DFT results

Calculations on an O atom (neighbours Ga at 1.88 Å (which has 4 O), Zn at 2.03 Å (4 O), Zn at 2.04 Å (4 O), Zn at 2.08 Å (3 O); 2.91 Å from the defect) at interstitial H (charge -1; as H on metal; nearest metals Zn at 1.7 Å, Zn at 1.7 Å, Zn at 2.9 Å, Ga at 3.0 Å and Zn at 3.3 Å) in amorphous In-Ga-Zn oxide (In:Ga:Zn = 1:3:6) with HSE06 on r²SCAN geometries (remark: such values missed their lab check; a learned potential made the glass; usually not the lowest form at this charge; includes a lasting rearrangement of the glass) yield a ¹⁷O quadrupolar coupling constant C_Q of -2.31 MHz and a quadrupolar asymmetry parameter η_Q of 0.68.

Calculations on hexagonal MgB2 ((0001) surface orientation, in-plane transport direction orthogonal to [11-20], no grain boundaries, purely diffuse surface scattering) with r²SCAN + a Boltzmann size-effect model (remark: not checked against measurements; its bulk resistivity comes from a calculation that missed its lab check) yield a ρ(295 K) of a square wire, w = h = 5 nm of 22.8 μΩ·cm, a ρ(295 K) of a square wire, w = h = 10 nm of 15.2 μΩ·cm and a ρ(295 K) of a square wire, w = h = 20 nm of 11.0 μΩ·cm.

With r²SCAN ΔSCF, we obtain for the nearest metal to an H on metal at interstitial H (charge -1) in amorphous ternary oxide containing indium and zinc in a mole ratio of 1 to 1 (remark: not checked against measurements; a learned potential made the glass; some sites include a lasting rearrangement of the glass; most sites probably have a lower form) a 1-sigma scatter of the In 3d core-electron binding energy shift (ΔCEBE) across 6 sites where the atom concerned is indium of 0.35 eV.

With HSE06-D3(BJ)//r²SCAN+rVV10 with a ωB97M-V cluster correction, we obtain for the reaction GeH3Cl(g) → GeH3* + Cl* (dissociative adsorption) at the two atoms of one dimer (bare Si and bare Si) on otherwise Cl-covered Si(001)-2×1 (2.36 nm² cell) (remark: not checked against measurements) an E(pre-reaction complex) − E(surface) − E(gas-phase reactant) of -1.02 eV and a product energy relative to the isolated reactants of -2.89 eV.

Calculations on the reaction HfCl4 → HfCl3* + Cl* at a full inhibitor layer of (dimethylamino)trimethylsilane (bound by SiMe3(NMe2) + H* → SiC3H9* + C2H7N; 3.4 per nm²), less one molecule per cell, on amorphous InGaZnO4 with 6.9 OH per nm² (1.16 nm² cell) with rev-vdW-DF2//r²SCAN+rVV10 (remark: not checked against measurements; one patch of a glass that a learned potential made; the slab has a lower form) yield a reaction energy with the products still adsorbed, referenced to the separated reactants of -1.53 eV.

With scalar-relativistic Hartree-Fock, we obtain for a free pair of neutral helium and hafnium atoms (lowest state found, E(AB) − E(A) − E(B)) (remark: not checked against measurements) an interaction energy at a separation of 0.35 Å of 655.3 eV, an interaction energy at a separation of 0.4 Å of 463.7 eV, an interaction energy at a separation of 0.45 Å of 335.5 eV and an interaction energy at a separation of 0.5 Å of 246.6 eV.

Calculations on the reaction SiF3(NH2) + H3PO4 → NH3 + SiF3(OP(O)(OH)2) in water (1 M in pure H2O, no dissociation, no explicit solvent waters) with LC-ωPBE-D3(BJ)/SMD//B3LYP-D4 (remark: checked against only a few measurements) yield a Gibbs free energy of reaction at 25 °C of -4.1 kJ/mol.

Calculations on a free pair of neutral nickel and tantalum atoms (lowest-lying state found, unrestricted orbitals) with scalar-relativistic r²SCAN yield a 2M_S at R = 1.4 Å of 3, a 2M_S at R = 1.5 Å of 3, a 2M_S at R = 1.6 Å of 3, a 2M_S at R = 1.8 Å of 3 and a 2M_S at R = 2 Å of 3.